DFT results

LDA predicts that SrHOF (P6_3mc) (remark: doubtful: it relaxed to a cell whose proportions differ from the given one's by over 8%) has a volume of 12 Å³/atom.